Relaxed structures from a DFT study of these cases:
- a 2-atom Bi cluster on hydroxylated monoclinic HfO2(-111), with 2.3 terminal OH and 2.3 bridging OH per nm²
- a single Bi adatom on hydroxylated monoclinic HfO2(-111), with 2.3 terminal OH and 2.3 bridging OH per nm²
- a 3-atom Bi cluster on hydroxylated monoclinic HfO2(-111), with 2.3 terminal OH and 2.3 bridging OH per nm²
- a 4-atom Bi cluster on hydroxylated monoclinic HfO2(-111), with 2.3 terminal OH and 2.3 bridging OH per nm²
- a 5-atom Bi cluster on hydroxylated monoclinic HfO2(-111), with 2.3 terminal OH and 2.3 bridging OH per nm²
- a 6-atom Bi cluster on hydroxylated monoclinic HfO2(-111), with 2.3 terminal OH and 2.3 bridging OH per nm²

They can include metastable forms and reference structures, such as a clean host or a free molecule. Learned potentials proposed many of the starting structures, and made any amorphous part.

A slab (Bi3H12Hf36O78, net moment 1 μB), relaxed in rev-vdW-DF2 with the first 45 atoms held:
129
Lattice="11.8704 0 0 -4.9449 11.0328 0 0 0 29.8" pbc="T T F"
H 5.752 0.768 2.002
H 0.146 4.445 2.002
H 6.412 8.123 2.002
O 6.536 0.736 2.554
O 0.931 4.414 2.554
O 7.197 8.091 2.554
H 7.313 2.318 2.788
H 1.708 5.995 2.788
H -3.897 9.673 2.788
O 7.826 3.063 3.194
O 2.221 6.74 3.194
O -3.384 10.418 3.194
O 10.59 0.437 3.717
O 4.985 4.115 3.717
O -0.62 7.792 3.717
O 4.18 0.523 3.891
O -1.425 4.201 3.891
O 4.84 7.878 3.891
O 1.743 1.993 4.308
Hf 9.5 2.306 4.263
O 8.008 5.67 4.308
Hf 3.895 5.984 4.263
O 2.403 9.348 4.308
Hf -1.71 9.662 4.263
Hf 6.26 0.164 4.484
O 8.253 0.694 4.527
Hf 3.756 2.563 4.467
Hf 0.655 3.842 4.484
O 2.648 4.372 4.527
Hf -1.849 6.241 4.467
Hf 6.92 7.519 4.484
O -2.957 8.05 4.527
Hf 4.416 9.918 4.467
Hf 0.508 0.409 4.787
Hf 6.773 4.087 4.787
Hf 1.168 7.764 4.787
O 5.818 2.115 5.187
O 0.212 5.793 5.187
O 6.478 9.47 5.187
O -0.556 2.245 5.378
O 5.71 5.923 5.378
O 0.105 9.6 5.378
O 8.502 3.201 5.728
O 2.897 6.879 5.728
O -2.708 10.556 5.728
O -1.91 6.446 6.446
O 4.355 10.123 6.447
O 3.698 2.772 6.455
O 6.614 0.162 6.814
O 1.016 3.823 6.811
O 7.277 7.499 6.797
O 0.204 0.296 6.955
O 6.473 3.969 6.96
O 0.864 7.654 6.958
Hf 5.479 1.984 7.324
Hf -0.111 5.656 7.31
Hf 6.154 9.328 7.305
O 4.215 0.412 7.634
Hf -0.267 2.277 7.566
O -1.387 4.09 7.627
Hf 6 5.953 7.574
O 4.884 7.765 7.634
Hf 0.391 9.64 7.594
O 9.615 1.678 7.69
O 4.025 5.348 7.699
O -1.583 9.03 7.701
Hf 8.508 3.494 7.766
Hf 2.901 7.164 7.765
Hf -2.703 10.838 7.777
Hf 8.36 0.109 8.013
Hf 2.765 3.786 8.039
Hf -2.851 7.467 8.015
O 1.763 1.786 8.391
O 8.034 5.469 8.388
O 2.431 9.15 8.371
O 1.631 5.625 8.534
O -3.982 9.294 8.534
O 7.224 1.948 8.579
O 4.557 2.975 8.923
O -1.059 6.674 8.876
O 5.214 10.352 8.876
O -0.308 2.523 9.609
O 5.981 6.207 9.618
O 0.383 9.917 9.641
O 3.208 7.2 9.947
O 8.81 3.52 9.953
O -2.404 10.847 9.969
O 2.414 3.664 10.14
O -3.183 7.326 10.13
O 3.091 11.011 10.131
Hf 1.452 1.665 10.539
Hf 2.132 9.021 10.531
Hf 7.735 5.359 10.561
Hf 7.586 1.936 10.812
O -0.016 5.054 10.762
O 6.261 8.736 10.78
Hf 5.16 10.543 10.848
Hf 4.479 3.216 10.933
Hf 1.982 5.607 10.853
Hf -1.116 6.878 10.853
Hf -3.611 9.271 10.868
O 5.622 1.39 10.953
O 0.894 7.442 11.017
O 0.235 0.084 11.069
Hf -1.257 3.469 11.096
O 6.521 3.769 11.065
Hf 5.004 7.139 11.098
Hf -0.618 10.819 11.185
O 9.648 1.558 11.483
O 4.042 5.263 11.47
O -1.545 8.892 11.47
O 3.228 1.649 11.557
O -2.345 5.328 11.643
O 3.928 9.008 11.633
O 0.413 2.706 12.16
O 6.685 6.384 12.166
O 1.137 9.972 12.152
H 0.929 3.465 12.57
H 7.204 7.142 12.58
H 1.664 10.644 12.637
O 1.629 5.067 12.794
O 7.957 8.686 12.808
O 7.527 1.361 12.912
H 8.489 1.284 13.083
H 2.382 5.074 13.409
H -3.123 8.653 13.371
Bi 4.3 3.252 14.472
Bi 3.928 0.329 14.607
Bi 6.576 1.542 15.073

A slab (Bi3H12Hf36O78, net moment 1 μB), relaxed in PBEsol with the first 45 atoms held:
129
Lattice="11.8704 0 0 -4.9449 11.0328 0 0 0 29.8" pbc="T T F"
H 5.752 0.768 2.002
H 0.146 4.445 2.002
H 6.412 8.123 2.002
O 6.536 0.736 2.554
O 0.931 4.414 2.554
O 7.197 8.091 2.554
H 7.313 2.318 2.788
H 1.708 5.995 2.788
H -3.897 9.673 2.788
O 7.826 3.063 3.194
O 2.221 6.74 3.194
O -3.384 10.418 3.194
O 10.59 0.437 3.717
O 4.985 4.115 3.717
O -0.62 7.792 3.717
O 4.18 0.523 3.891
O -1.425 4.201 3.891
O 4.84 7.878 3.891
O 1.743 1.993 4.308
Hf 9.5 2.306 4.263
O 8.008 5.67 4.308
Hf 3.895 5.984 4.263
O 2.403 9.348 4.308
Hf -1.71 9.662 4.263
Hf 6.26 0.164 4.484
O 8.253 0.694 4.527
Hf 3.756 2.563 4.467
Hf 0.655 3.842 4.484
O 2.648 4.372 4.527
Hf -1.849 6.241 4.467
Hf 6.92 7.519 4.484
O -2.957 8.05 4.527
Hf 4.416 9.918 4.467
Hf 0.508 0.409 4.787
Hf 6.773 4.087 4.787
Hf 1.168 7.764 4.787
O 5.818 2.115 5.187
O 0.212 5.793 5.187
O 6.478 9.47 5.187
O -0.556 2.245 5.378
O 5.71 5.923 5.378
O 0.105 9.6 5.378
O 8.502 3.201 5.728
O 2.897 6.879 5.728
O -2.708 10.556 5.728
O 3.701 2.776 6.43
O -1.902 6.454 6.433
O 4.361 10.122 6.434
O 6.613 0.149 6.787
O 1.01 3.831 6.785
O 7.273 7.513 6.798
O 0.208 0.297 6.937
O 6.473 3.983 6.941
O 0.866 7.654 6.936
Hf 5.492 1.978 7.286
Hf -0.112 5.652 7.287
Hf 6.147 9.331 7.29
Hf -0.264 2.283 7.543
Hf 0.392 9.635 7.54
O 4.219 0.414 7.595
O -1.383 4.09 7.594
Hf 6 5.967 7.582
O 4.881 7.768 7.611
O 9.631 1.681 7.686
Hf 8.509 3.495 7.747
O 4.028 5.365 7.703
O -1.59 9.041 7.685
Hf -2.7 10.856 7.747
Hf 2.907 7.172 7.76
Hf 8.363 0.123 7.985
Hf 2.758 3.802 7.985
Hf -2.847 7.474 7.99
O 1.766 1.798 8.348
O 8.04 5.476 8.346
O 2.416 9.149 8.354
O 7.236 1.954 8.495
O 1.633 5.631 8.505
O -3.981 9.311 8.527
O 4.544 2.995 8.835
O -1.057 6.672 8.841
O 5.208 10.337 8.849
O -0.276 2.567 9.568
O 6.015 6.257 9.619
O 0.361 9.903 9.57
O 8.814 3.523 9.913
O 3.207 7.207 9.946
O -2.402 10.884 9.915
O 8.026 0 10.06
O 2.422 3.658 10.07
O -3.169 7.348 10.089
Hf 1.47 1.7 10.504
Hf 7.744 5.345 10.494
Hf 2.108 9.04 10.497
O 5.595 1.389 10.745
Hf 7.591 1.928 10.789
Hf 4.49 3.212 10.795
O -0.002 5.077 10.753
Hf 2 5.609 10.795
Hf -1.111 6.878 10.803
Hf -3.607 9.315 10.751
Hf 5.143 10.587 10.811
O 0.234 0.122 10.943
O 6.282 8.78 10.885
Hf -1.25 3.473 11.043
O 6.511 3.748 10.975
O 0.896 7.449 11.004
Hf -0.592 10.832 11.047
Hf 4.997 7.178 11.139
O 9.658 1.579 11.417
O 4.054 5.221 11.377
O -1.573 8.912 11.42
O 3.894 9.068 11.51
O 3.265 1.667 11.562
O -2.334 5.334 11.567
O 0.432 2.729 12.091
O 6.736 6.301 12.055
O 1.075 10.082 12.088
H 0.964 3.518 12.472
H 1.613 10.87 12.466
O 7.303 1.251 12.701
O 1.71 4.95 12.711
O -3.721 9.235 12.861
H 6.949 6.402 13.005
H 8.119 1.165 13.22
H 2.527 4.891 13.234
H -2.856 8.987 13.235
Bi 4.479 7.778 14.309
Bi 6.662 9.746 14.51
Bi 6.827 7.178 15.922

A slab (Bi3H12Hf36O78, net moment 1 μB), relaxed in rev-vdW-DF2 with the first 45 atoms held:
129
Lattice="11.8704 0 0 -4.9449 11.0328 0 0 0 29.8" pbc="T T F"
H 5.752 0.768 2.002
H 0.146 4.445 2.002
H 6.412 8.123 2.002
O 6.536 0.736 2.554
O 0.931 4.414 2.554
O 7.197 8.091 2.554
H 7.313 2.318 2.788
H 1.708 5.995 2.788
H -3.897 9.673 2.788
O 7.826 3.063 3.194
O 2.221 6.74 3.194
O -3.384 10.418 3.194
O 10.59 0.437 3.717
O 4.985 4.115 3.717
O -0.62 7.792 3.717
O 4.18 0.523 3.891
O -1.425 4.201 3.891
O 4.84 7.878 3.891
O 1.743 1.993 4.308
Hf 9.5 2.306 4.263
O 8.008 5.67 4.308
Hf 3.895 5.984 4.263
O 2.403 9.348 4.308
Hf -1.71 9.662 4.263
Hf 6.26 0.164 4.484
O 8.253 0.694 4.527
Hf 3.756 2.563 4.467
Hf 0.655 3.842 4.484
O 2.648 4.372 4.527
Hf -1.849 6.241 4.467
Hf 6.92 7.519 4.484
O -2.957 8.05 4.527
Hf 4.416 9.918 4.467
Hf 0.508 0.409 4.787
Hf 6.773 4.087 4.787
Hf 1.168 7.764 4.787
O 5.818 2.115 5.187
O 0.212 5.793 5.187
O 6.478 9.47 5.187
O -0.556 2.245 5.378
O 5.71 5.923 5.378
O 0.105 9.6 5.378
O 8.502 3.201 5.728
O 2.897 6.879 5.728
O -2.708 10.556 5.728
O 3.695 2.772 6.447
O -1.908 6.448 6.449
O 4.355 10.117 6.449
O 6.616 0.145 6.803
O 1.014 3.826 6.801
O 7.276 7.51 6.813
O 0.205 0.292 6.957
O 6.469 3.979 6.96
O 0.863 7.65 6.955
Hf 5.492 1.98 7.309
Hf -0.111 5.653 7.309
Hf 6.147 9.332 7.312
O 4.218 0.411 7.627
Hf -0.265 2.278 7.571
O -1.383 4.088 7.628
Hf 5.999 5.961 7.61
O 4.881 7.765 7.643
Hf 0.39 9.63 7.568
O 9.629 1.671 7.696
O 4.026 5.355 7.713
O -1.593 9.031 7.694
Hf 8.506 3.487 7.766
Hf 2.905 7.163 7.778
Hf -2.703 10.848 7.765
Hf 8.359 0.112 8.017
Hf 2.755 3.79 8.018
Hf -2.849 7.462 8.02
O 1.769 1.791 8.382
O 8.042 5.469 8.378
O 2.419 9.142 8.387
O 7.231 1.948 8.53
O 1.629 5.624 8.54
O -3.985 9.303 8.565
O 4.548 2.991 8.88
O -1.051 6.67 8.884
O 5.211 10.334 8.892
O -0.284 2.542 9.613
O 0.353 9.88 9.615
O 6.007 6.239 9.663
O 8.816 3.511 9.952
O 3.21 7.194 9.987
O -2.397 10.873 9.954
O 2.417 3.645 10.126
O -3.173 7.333 10.137
O 3.074 11.021 10.112
Hf 7.745 5.334 10.543
Hf 2.112 9.025 10.542
Hf 1.473 1.684 10.553
O 5.593 1.366 10.788
O -0.002 5.053 10.794
Hf -3.609 9.299 10.816
Hf 7.588 1.914 10.862
Hf 4.49 3.198 10.856
Hf 1.998 5.595 10.868
Hf -1.111 6.864 10.86
O 6.278 8.76 10.929
Hf 5.142 10.575 10.867
O 0.234 0.109 11.007
O 6.509 3.739 11.036
Hf -1.258 3.456 11.103
O 0.896 7.438 11.066
Hf -0.6 10.814 11.108
Hf 4.992 7.161 11.202
O 4.056 5.205 11.448
O 9.658 1.562 11.485
O -1.574 8.894 11.483
O 3.259 1.647 11.643
O -2.338 5.316 11.646
O 3.887 9.054 11.583
O 6.747 6.299 12.123
O 0.424 2.696 12.17
O 1.07 10.049 12.167
H 0.945 3.456 12.577
H 1.596 10.808 12.573
O 7.293 1.308 12.8
O 1.701 5.004 12.808
O -3.737 9.248 12.937
H 6.973 6.358 13.072
H -2.892 8.979 13.344
H 8.089 1.252 13.353
H 2.497 4.967 13.364
Bi 4.436 7.782 14.415
Bi 6.619 9.798 14.602
Bi 6.833 7.203 16.02

A slab (Bi4H12Hf36O78), relaxed in r2SCAN+rVV10 with the first 45 atoms held:
130
Lattice="11.8704 0 0 -4.9449 11.0328 0 0 0 29.8" pbc="T T F"
H 5.752 0.768 2.002
H 0.146 4.445 2.002
H 6.412 8.123 2.002
O 6.536 0.736 2.554
O 0.931 4.414 2.554
O 7.197 8.091 2.554
H 7.313 2.318 2.788
H 1.708 5.995 2.788
H -3.897 9.673 2.788
O 7.826 3.063 3.194
O 2.221 6.74 3.194
O -3.384 10.418 3.194
O 10.59 0.437 3.717
O 4.985 4.115 3.717
O -0.62 7.792 3.717
O 4.18 0.523 3.891
O -1.425 4.201 3.891
O 4.84 7.878 3.891
O 1.743 1.993 4.308
Hf 9.5 2.306 4.263
O 8.008 5.67 4.308
Hf 3.895 5.984 4.263
O 2.403 9.348 4.308
Hf -1.71 9.662 4.263
Hf 6.26 0.164 4.484
O 8.253 0.694 4.527
Hf 3.756 2.563 4.467
Hf 0.655 3.842 4.484
O 2.648 4.372 4.527
Hf -1.849 6.241 4.467
Hf 6.92 7.519 4.484
O -2.957 8.05 4.527
Hf 4.416 9.918 4.467
Hf 0.508 0.409 4.787
Hf 6.773 4.087 4.787
Hf 1.168 7.764 4.787
O 5.818 2.115 5.187
O 0.212 5.793 5.187
O 6.478 9.47 5.187
O -0.556 2.245 5.378
O 5.71 5.923 5.378
O 0.105 9.6 5.378
O 8.502 3.201 5.728
O 2.897 6.879 5.728
O -2.708 10.556 5.728
O 3.703 2.768 6.434
O -1.906 6.447 6.434
O 4.362 10.128 6.439
O 6.615 0.148 6.792
O 1.005 3.826 6.784
O 7.269 7.506 6.789
O 0.206 0.297 6.943
O 6.472 3.975 6.942
O 0.866 7.653 6.941
Hf 5.495 1.979 7.299
Hf -0.115 5.658 7.296
Hf 6.146 9.341 7.307
Hf -0.271 2.277 7.546
Hf 5.995 5.956 7.545
Hf 0.391 9.634 7.543
O 4.226 0.414 7.617
O -1.38 4.092 7.618
O 4.885 7.769 7.623
O 9.625 1.682 7.686
O 4.018 5.359 7.674
O -1.588 9.037 7.676
Hf 8.513 3.495 7.753
Hf 2.907 7.17 7.752
Hf -2.696 10.848 7.75
Hf 8.366 0.112 8.003
Hf 2.755 3.793 7.982
Hf -2.853 7.471 7.986
O 1.771 1.796 8.349
O 8.032 5.476 8.353
O 2.426 9.15 8.355
O 7.241 1.949 8.509
O 1.63 5.623 8.501
O -3.973 9.305 8.509
O 4.546 3.005 8.848
O -1.061 6.683 8.85
O 5.205 10.354 8.873
O -0.271 2.544 9.575
O 5.99 6.216 9.577
O 0.375 9.888 9.576
O 8.796 3.538 9.922
O 3.186 7.189 9.914
O -2.408 10.885 9.92
O 2.427 3.656 10.085
O -3.184 7.335 10.089
O 3.082 11.007 10.107
Hf 1.475 1.688 10.497
Hf 7.733 5.364 10.513
Hf 2.116 9.031 10.501
O 5.588 1.393 10.736
O -0.015 5.072 10.738
Hf 7.585 1.931 10.81
Hf 4.493 3.214 10.813
Hf 1.978 5.602 10.804
Hf -1.116 6.894 10.813
O 6.249 8.751 10.766
Hf -3.625 9.284 10.801
Hf 5.141 10.563 10.862
O 0.246 0.103 10.991
Hf -1.267 3.476 11.029
O 6.503 3.775 11.002
Hf 4.999 7.139 11.036
O 0.898 7.447 11.011
Hf -0.602 10.826 11.038
O 9.662 1.587 11.379
O 4.052 5.247 11.409
O -1.552 8.927 11.4
O 3.261 1.663 11.577
O -2.342 5.345 11.575
O 3.898 8.981 11.555
O 0.415 2.71 12.102
O 6.678 6.392 12.104
O 1.074 10.069 12.103
H 0.928 3.462 12.504
H 7.186 7.137 12.514
H 1.584 10.826 12.496
O 7.297 1.356 12.73
O 1.697 5.008 12.731
O -3.889 8.73 12.742
H 8.055 1.301 13.325
H 2.481 4.971 13.285
H -3.1 8.691 13.29
Bi 11.374 0.408 14.171
Bi 4.09 9.624 14.642
Bi 9.324 1.089 16.248
Bi 6.23 9.835 16.685

A slab (Bi4H12Hf36O78), relaxed in r2SCAN+rVV10 with the first 45 atoms held:
130
Lattice="11.8704 0 0 -4.9449 11.0328 0 0 0 29.8" pbc="T T F"
H 5.752 0.768 2.002
H 0.146 4.445 2.002
H 6.412 8.123 2.002
O 6.536 0.736 2.554
O 0.931 4.414 2.554
O 7.197 8.091 2.554
H 7.313 2.318 2.788
H 1.708 5.995 2.788
H -3.897 9.673 2.788
O 7.826 3.063 3.194
O 2.221 6.74 3.194
O -3.384 10.418 3.194
O 10.59 0.437 3.717
O 4.985 4.115 3.717
O -0.62 7.792 3.717
O 4.18 0.523 3.891
O -1.425 4.201 3.891
O 4.84 7.878 3.891
O 1.743 1.993 4.308
Hf 9.5 2.306 4.263
O 8.008 5.67 4.308
Hf 3.895 5.984 4.263
O 2.403 9.348 4.308
Hf -1.71 9.662 4.263
Hf 6.26 0.164 4.484
O 8.253 0.694 4.527
Hf 3.756 2.563 4.467
Hf 0.655 3.842 4.484
O 2.648 4.372 4.527
Hf -1.849 6.241 4.467
Hf 6.92 7.519 4.484
O -2.957 8.05 4.527
Hf 4.416 9.918 4.467
Hf 0.508 0.409 4.787
Hf 6.773 4.087 4.787
Hf 1.168 7.764 4.787
O 5.818 2.115 5.187
O 0.212 5.793 5.187
O 6.478 9.47 5.187
O -0.556 2.245 5.378
O 5.71 5.923 5.378
O 0.105 9.6 5.378
O 8.502 3.201 5.728
O 2.897 6.879 5.728
O -2.708 10.556 5.728
O 3.701 2.767 6.433
O -1.904 6.447 6.439
O 4.357 10.12 6.431
O 6.613 0.147 6.784
O 1.005 3.838 6.796
O 7.277 7.499 6.795
O 0.203 0.301 6.942
O 6.471 3.977 6.939
O 0.867 7.649 6.943
Hf 5.495 1.975 7.293
Hf -0.124 5.661 7.307
Hf 6.153 9.334 7.295
Hf 5.997 5.953 7.543
Hf 0.392 9.63 7.546
O 4.228 0.412 7.617
Hf -0.273 2.284 7.571
O -1.385 4.091 7.617
O 4.884 7.768 7.614
O 9.625 1.682 7.678
O 4.011 5.36 7.668
Hf 2.909 7.177 7.746
O -1.581 9.032 7.677
Hf -2.698 10.849 7.744
Hf 8.514 3.492 7.758
Hf 8.36 0.119 7.981
Hf 2.756 3.793 7.978
Hf -2.84 7.469 8.002
O 1.775 1.799 8.334
O 8.032 5.468 8.361
O 2.429 9.149 8.351
O 7.236 1.95 8.504
O 1.626 5.631 8.536
O -3.97 9.309 8.497
O 4.553 3.008 8.84
O 5.201 10.363 8.834
O -1.052 6.661 8.878
O -0.273 2.559 9.601
O 5.964 6.191 9.574
O 0.379 9.886 9.577
O 8.806 3.509 9.941
O 3.204 7.203 9.911
O -2.403 10.881 9.907
O 2.432 3.662 10.08
O -3.188 7.351 10.091
O 3.076 11.006 10.079
Hf 1.466 1.672 10.477
Hf 7.723 5.353 10.501
Hf 2.131 9.042 10.506
O 5.601 1.392 10.726
O 6.241 8.736 10.689
Hf 7.6 1.921 10.809
Hf 4.501 3.205 10.8
Hf 1.986 5.613 10.758
Hf -3.634 9.29 10.789
Hf 5.147 10.563 10.799
O 0.017 5.073 10.877
Hf -1.122 6.897 10.874
O 0.233 0.086 10.96
O 6.504 3.766 11.018
Hf 5.006 7.154 11.03
O 0.923 7.45 11
Hf -0.602 10.84 11.025
Hf -1.28 3.487 11.132
O 9.665 1.533 11.385
O 4.035 5.248 11.421
O -1.568 8.956 11.41
O -2.36 5.357 11.497
O 3.271 1.667 11.558
O 3.919 9.014 11.576
O 0.488 2.627 12.078
O 6.673 6.401 12.098
O 1.063 10.062 12.1
H 1.024 3.314 12.514
H 7.176 7.176 12.472
H 1.579 10.813 12.505
O 7.296 1.306 12.73
O 7.86 8.744 12.712
O 1.849 5.01 12.818
H 2.762 4.949 13.131
H 8.07 1.234 13.297
H -3.281 8.669 13.336
Bi -0.791 7.789 14.141
Bi 9.961 3.409 14.347
Bi 0.396 5.207 14.745
Bi 9.046 6.014 15.298

A slab (Bi4H12Hf36O78), relaxed in r2SCAN+rVV10 with the first 45 atoms held:
130
Lattice="11.8704 0 0 -4.9449 11.0328 0 0 0 29.8" pbc="T T F"
H 5.752 0.768 2.002
H 0.146 4.445 2.002
H 6.412 8.123 2.002
O 6.536 0.736 2.554
O 0.931 4.414 2.554
O 7.197 8.091 2.554
H 7.313 2.318 2.788
H 1.708 5.995 2.788
H -3.897 9.673 2.788
O 7.826 3.063 3.194
O 2.221 6.74 3.194
O -3.384 10.418 3.194
O 10.59 0.437 3.717
O 4.985 4.115 3.717
O -0.62 7.792 3.717
O 4.18 0.523 3.891
O -1.425 4.201 3.891
O 4.84 7.878 3.891
O 1.743 1.993 4.308
Hf 9.5 2.306 4.263
O 8.008 5.67 4.308
Hf 3.895 5.984 4.263
O 2.403 9.348 4.308
Hf -1.71 9.662 4.263
Hf 6.26 0.164 4.484
O 8.253 0.694 4.527
Hf 3.756 2.563 4.467
Hf 0.655 3.842 4.484
O 2.648 4.372 4.527
Hf -1.849 6.241 4.467
Hf 6.92 7.519 4.484
O -2.957 8.05 4.527
Hf 4.416 9.918 4.467
Hf 0.508 0.409 4.787
Hf 6.773 4.087 4.787
Hf 1.168 7.764 4.787
O 5.818 2.115 5.187
O 0.212 5.793 5.187
O 6.478 9.47 5.187
O -0.556 2.245 5.378
O 5.71 5.923 5.378
O 0.105 9.6 5.378
O 8.502 3.201 5.728
O 2.897 6.879 5.728
O -2.708 10.556 5.728
O 3.716 2.782 6.442
O -1.897 6.466 6.425
O 4.357 10.14 6.441
O 6.633 0.17 6.814
O 1.019 3.817 6.795
O 7.269 7.524 6.775
O 0.202 0.307 6.95
O 0.866 7.657 6.939
O 6.468 3.967 6.952
Hf 5.498 1.98 7.299
Hf -0.108 5.651 7.288
Hf 6.142 9.34 7.297
O -1.386 4.095 7.549
Hf 5.996 5.965 7.536
Hf 0.395 9.646 7.539
O 4.22 0.417 7.561
Hf -0.281 2.288 7.593
O 4.872 7.761 7.585
O 9.614 1.681 7.701
Hf 8.522 3.519 7.737
O 4.029 5.333 7.709
O -1.571 9.052 7.704
Hf 2.905 7.152 7.754
Hf -2.702 10.866 7.754
Hf 8.376 0.108 8.033
Hf 2.749 3.778 8.002
Hf -2.847 7.492 7.959
O 8.03 5.512 8.304
O 1.763 1.798 8.369
O 2.422 9.131 8.353
O 1.619 5.614 8.506
O -3.977 9.322 8.501
O 7.246 1.964 8.585
O -1.055 6.67 8.832
O 4.536 2.897 8.897
O 5.179 10.295 8.873
O -0.267 2.619 9.608
O 6.004 6.276 9.558
O 0.427 10.033 9.567
O 8.865 3.63 9.832
O 3.189 7.164 9.911
O -2.377 10.893 9.916
O 2.434 3.671 10.104
O -3.16 7.377 10.05
O 3.03 10.981 10.147
Hf 1.431 1.711 10.516
Hf 7.759 5.409 10.458
Hf 2.154 9.024 10.476
Hf 7.689 2.034 10.738
Hf 4.515 3.226 10.845
O 6.504 3.828 10.83
O -0.041 5.077 10.818
Hf 1.958 5.586 10.825
Hf -1.104 6.902 10.788
O 6.288 8.724 10.813
Hf -3.6 9.3 10.785
Hf 5.147 10.519 10.864
O 0.263 0.084 10.99
Hf 5.006 7.125 11.05
O 0.902 7.457 11.007
Hf -0.584 10.86 11.048
O 9.719 1.479 11.064
O 5.744 1.44 11.153
Hf -1.369 3.485 11.177
O 4.073 5.23 11.429
O -1.516 8.97 11.42
O 3.27 1.668 11.548
O -2.359 5.455 11.57
O 3.899 8.926 11.556
O 0.381 2.693 12.142
O 6.695 6.35 12.105
O 1.011 9.928 12.148
O 8.642 3.062 12.434
H 7.215 7.087 12.509
H 0.894 3.425 12.562
O -3.816 8.687 12.738
H 0.728 9.17 12.674
O 1.721 5.04 12.767
H 8.215 3.798 12.886
H -2.98 8.618 13.209
H 2.528 4.997 13.286
Bi 8.233 0.202 14.102
Bi 6.218 10.5 14.236
Bi 4.226 9.133 15.986
Bi 9.827 0.991 16.452

A slab (Bi4H12Hf36O78), relaxed in r2SCAN+rVV10 with the first 45 atoms held:
130
Lattice="11.8704 0 0 -4.9449 11.0328 0 0 0 29.8" pbc="T T F"
H 5.752 0.768 2.002
H 0.146 4.445 2.002
H 6.412 8.123 2.002
O 6.536 0.736 2.554
O 0.931 4.414 2.554
O 7.197 8.091 2.554
H 7.313 2.318 2.788
H 1.708 5.995 2.788
H -3.897 9.673 2.788
O 7.826 3.063 3.194
O 2.221 6.74 3.194
O -3.384 10.418 3.194
O 10.59 0.437 3.717
O 4.985 4.115 3.717
O -0.62 7.792 3.717
O 4.18 0.523 3.891
O -1.425 4.201 3.891
O 4.84 7.878 3.891
O 1.743 1.993 4.308
Hf 9.5 2.306 4.263
O 8.008 5.67 4.308
Hf 3.895 5.984 4.263
O 2.403 9.348 4.308
Hf -1.71 9.662 4.263
Hf 6.26 0.164 4.484
O 8.253 0.694 4.527
Hf 3.756 2.563 4.467
Hf 0.655 3.842 4.484
O 2.648 4.372 4.527
Hf -1.849 6.241 4.467
Hf 6.92 7.519 4.484
O -2.957 8.05 4.527
Hf 4.416 9.918 4.467
Hf 0.508 0.409 4.787
Hf 6.773 4.087 4.787
Hf 1.168 7.764 4.787
O 5.818 2.115 5.187
O 0.212 5.793 5.187
O 6.478 9.47 5.187
O -0.556 2.245 5.378
O 5.71 5.923 5.378
O 0.105 9.6 5.378
O 8.502 3.201 5.728
O 2.897 6.879 5.728
O -2.708 10.556 5.728
O 3.699 2.768 6.434
O -1.906 6.445 6.435
O 4.361 10.123 6.436
O 6.614 0.147 6.788
O 1.008 3.825 6.786
O 7.272 7.506 6.79
O 0.205 0.297 6.941
O 6.469 3.979 6.941
O 0.864 7.652 6.94
Hf 5.492 1.98 7.295
Hf -0.113 5.656 7.296
Hf 6.15 9.335 7.298
Hf -0.269 2.277 7.547
Hf 0.391 9.632 7.542
O 4.223 0.414 7.613
O -1.38 4.091 7.619
Hf 5.994 5.959 7.562
O 4.884 7.768 7.617
O 9.626 1.682 7.678
Hf 8.512 3.496 7.75
O 4.021 5.357 7.681
O -1.589 9.038 7.676
Hf 2.91 7.168 7.756
Hf -2.698 10.851 7.751
Hf 8.363 0.117 7.989
Hf 2.755 3.792 7.986
Hf -2.851 7.472 7.986
O 1.77 1.796 8.354
O 8.033 5.477 8.352
O 2.43 9.147 8.352
O 7.236 1.955 8.501
O 1.631 5.625 8.506
O -3.978 9.305 8.515
O 4.547 3.004 8.845
O -1.055 6.685 8.845
O 5.214 10.357 8.856
O -0.278 2.532 9.578
O 5.984 6.23 9.599
O 0.376 9.894 9.57
O 8.805 3.527 9.917
O 3.203 7.188 9.93
O -2.409 10.882 9.92
O 2.424 3.654 10.086
O -3.177 7.337 10.088
O 3.077 11.023 10.078
Hf 1.467 1.683 10.513
Hf 7.736 5.359 10.504
Hf 2.12 9.032 10.496
O 5.593 1.391 10.738
O -0.007 5.067 10.735
Hf 7.588 1.932 10.797
Hf 4.492 3.209 10.81
Hf 1.987 5.601 10.806
Hf -1.109 6.885 10.808
O 6.264 8.753 10.813
Hf -3.615 9.285 10.798
Hf 5.147 10.578 10.825
O 0.247 0.094 11.014
Hf -1.262 3.47 11.037
O 6.505 3.77 10.992
O 0.902 7.444 11.009
Hf -0.601 10.827 11.032
Hf 4.999 7.154 11.095
O 9.658 1.576 11.4
O 4.058 5.231 11.413
O -1.539 8.924 11.399
O 3.903 9.032 11.511
O 3.261 1.661 11.578
O -2.337 5.339 11.571
O 0.41 2.707 12.102
O 6.722 6.356 12.098
O 1.077 10.076 12.097
H 0.924 3.46 12.5
H 7.231 7.074 12.537
H 1.594 10.846 12.461
O 7.304 1.337 12.726
O 1.69 4.985 12.729
O -3.823 8.723 12.763
H -2.986 8.671 13.235
H 8.106 1.247 13.251
H 2.481 4.904 13.269
Bi 5.748 9.609 14.36
Bi 4.106 7.117 14.562
Bi 2.827 9.726 15.156
Bi 4.866 8.632 17.024
